When a neutral Ru vacancy in Nb3Ru in Pm-3n (32-atom cell) is calculated with r2SCAN+SOC, the average DOS within approximately ±0.4 eV of the Fermi level is 0.805 states/eV per atom.
We ran DFT (r2SCAN) on ordered MnP0.25As0.75 in Pm (remark: doubtful) and found that its average DOS within approximately ±0.4 eV of the Fermi level is 0.424 states/eV per atom, its electron spin polarization in an energy window around EF is 9.88 % and its maximum site-projected spin moment is 3.762 μB.
We ran hybrid DFT (HSE06) on the copper cadmium aluminum telluride Cu2CdAlTe4 in Fmm2 and found that its average DOS within approximately ±0.4 eV of the Fermi level is 0.382 states/eV per atom.
When a neutral Pd monovacancy in intermetallic Sc4Pd2NiZn in R-3m (32 atoms/cell) is calculated with SG4, the average DOS within approximately ±0.4 eV of the Fermi level is 0.782 states/eV per atom.
We ran r2SCAN+SOC on substitutional Ga in alpha-titanium (1/36 substitution) and found that its average DOS within approximately ±0.4 eV of the Fermi level is 1.107 states/eV per atom.
We ran optB88-vdW on Cs2TaBrI5 in I4mm and found that its average DOS within approximately ±0.4 eV of the Fermi level is 0.773 states/eV per atom.
We ran DFT (r2SCAN) on Heusler MnRu2Ga in Fm-3m (remark: not the ground state) and found that its average DOS within approximately ±0.4 eV of the Fermi level is 0.496 states/eV per atom, its electron spin polarization in an energy window around EF is 63.24 % and its maximum site-projected spin moment is 3.057 μB.
We ran hybrid DFT (HSE06) on intermetallic LaPt3Au in Imm2 and found that its average DOS within approximately ±0.4 eV of the Fermi level is 0.505 states/eV per atom and its highest Γ-point phonon frequency of the simulation cell is 189.7 cm⁻¹.
We ran SG4 on a neutral Zr-on-Ti antisite in Zr2TiAu in P4/mmm (32-atom cell) and found that its average DOS within approximately ±0.4 eV of the Fermi level is 0.904 states/eV per atom.
When Zn at the Cu position (next to 7 La and 2 Ru) in intermetallic La4RuCu3 in Pmm2 (1/12 substitution) is calculated with hybrid DFT (HSE06), the average DOS within approximately ±0.4 eV of the Fermi level is 0.655 states/eV per atom.
We ran r2SCAN+SOC on a neutral Cu monovacancy (site 2 of 3) in copper germanium telluride (Cu2GeTe3) in Fdd2 (24 atoms/cell) and found that its average DOS within approximately ±0.4 eV of the Fermi level is 0.285 states/eV per atom.
We ran vdW-DF3-opt1 on a neutral Ne interstitial in Y2Sn3Sb in I41/amd (24-atom cell) and found that its average DOS within approximately ±0.4 eV of the Fermi level is 0.321 states/eV per atom.
When a neutral Au monovacancy in vanadium gold sulfide V2AuS4 in Imm2 (35 atoms/cell) is calculated with DFT (r2SCAN), the average DOS within approximately ±0.4 eV of the Fermi level is 0.598 states/eV per atom.
When ordered Hf0.5Ti0.5S0.25Se1.75 in P3m1 is calculated with optB88-vdW, the average DOS within approximately ±0.4 eV of the Fermi level is 0.279 states/eV per atom.
When a neutral Fe monovacancy in lanthanum iron silicide LaFeSi3 in I4mm (25 atoms/cell) is calculated with hybrid DFT (HSE06), the average DOS within approximately ±0.4 eV of the Fermi level is 0.298 states/eV per atom.
When Nb at the Ta position (6-fold site) in Zr2Ta4C5Si in Pm (1/8 substitution) is calculated with hybrid DFT (HSE06), the average DOS within approximately ±0.4 eV of the Fermi level is 0.239 states/eV per atom.
When S at the O position in lanthanum bismuth oxide La3BiO in R-3m (1/9 substitution) is calculated with MS0, the average DOS within approximately ±0.4 eV of the Fermi level is 1.029 states/eV per atom.
We ran DFT (PBEsol) on Mo at the Ge position in inverse Heusler Fe2CoGe (1/8 substitution) and found that its average DOS within approximately ±0.4 eV of the Fermi level is 0.655 states/eV per atom, its electron spin polarization in an energy window around EF is -6.39 % and its maximum site-projected spin moment is 2.739 μB.
When Pb at the Sb position in molybdenum antimonide Mo5Sb4 in I4/m (1/12 substitution) is calculated with DFT (r2SCAN), the average DOS within approximately ±0.4 eV of the Fermi level is 0.568 states/eV per atom.
We ran SCAN+rVV10 on a neutral vanadium-on-Al antisite defect in intermetallic V2Al in I4/mmm (27 atoms/cell) and found that its average DOS within approximately ±0.4 eV of the Fermi level is 0.980 states/eV per atom.
We ran hybrid DFT (HSE06) on W at the Sc position in NiAs-type scandium monotelluride in P63/mmc (with 25% tungsten) and found that its average DOS within approximately ±0.4 eV of the Fermi level is 0.477 states/eV per atom.
When Ir at the Ti position in titanium disilicide (TiSi2) in P3212 (1/9 substitution) is calculated with DFT (r2SCAN), the average DOS within approximately ±0.4 eV of the Fermi level is 0.338 states/eV per atom.
We ran DFT (r2SCAN) on a neutral La monovacancy (next to 3 Rh) in intermetallic La8Rh3Co in R-3m (24 atoms/cell) and found that its average DOS within approximately ±0.4 eV of the Fermi level is 0.884 states/eV per atom.
We ran N12 on Ta at the W position in tungsten aluminum oxide WAlO4 in Cmmm (1/4 substitution) (remark: doubtful: the cell's symmetry or starting geometry may have kept it from a lower structure) and found that its average DOS within approximately ±0.4 eV of the Fermi level is 0.222 states/eV per atom.